According to r2SCAN ΔSCF on r2SCAN+rVV10 geometries, a C atom (in C2H4; bonded to 2 H and C, and to O of the surface) of reacted C2H4 (inserted into a surface Si-O bond) on dehydrated amorphous SiO2 with strained, exposed Si sites and 1.4 free OH/nm² (at a coverage of 0.69/nm²) (remark: its lab check passed, but had no case like this; one small patch, and a learned potential made the glass; the surface is metastable, as it has a lower form; other products may be lower) has a core-level C 1s binding energy (from the vacuum level of the adsorbate-free surface, calibrated to one measured line) of 292.40 eV.